Simulation summary

compound; functional; shortest distance across [Å]; interface dipole [eV]
Im-3m Nb(110) on Fddd Sc2S3(001); r²SCAN+rVV10; 2.52; 0.377
R-3m PtCoO2(01-12) on P63cm YInO3(11-20); r²SCAN+rVV10; 1.81; 0.0717
PtSe2(0001) (P-3m1)/K2S(111) (Fm-3m) interface; r²SCAN+rVV10; 3.22; 1.71
SiTe2(0001) (P-3m1)/AlInN2(100) (Pmc2_1) [wurtzite (11-20)] interface; r²SCAN+rVV10; 2.95; -0.0378
PtIn2(110) (Fm-3m)/AlSb(110) (F-43m) interface; r²SCAN+rVV10; 2.47; -0.00801
YSi2(001) (I4_1/amd)/Sc2Se3(001) (Fddd) interface; r²SCAN+rVV10; 2.56; 0.0167
NiSi2(111) (Fm-3m)/AlGa3N4(010) (Cm) [wurtzite (11-20)] interface; r²SCAN+rVV10; 1.79; 0.621
PdAs2(100) (Pa-3)/LaOF(100) (P4/nmm) interface; r²SCAN+rVV10; 1.79; 2.16
P21/m Pt6Si5(001) on F-43m BeS(111)B; r²SCAN+rVV10; 2.20; 0.692
Pd(100) (Fm-3m)/AlInN2(100) (Pmc2_1) [wurtzite (11-20)] interface, lattice match 3; r²SCAN+rVV10; 2.13; 0.951
Ru7B3(10-10) (P6_3mc)/Ba4As2O(001) (I4/mmm) interface; r²SCAN+rVV10; 2.40; 2.38
P63/mmc Tm(0001) on Ia-3 Pr2O3(110); r²SCAN+rVV10; 2.09; 2.27
LaMg3(111) (Fm-3m)/AlF3(0001) (R-3c) interface; r²SCAN+rVV10; 1.96; -2.46
Fm-3m Al(111) on R-3m GeSb2Te4(0001); r²SCAN+rVV10; 2.86; -0.265
Lu(0001) (P6_3/mmc)/BeP2(11-1) (C2/c) interface; r²SCAN+rVV10; 2.80; -0.898
P-6m2 MoP(10-10) on P2/c ScTaO4(010); r²SCAN+rVV10; 1.73; 1.29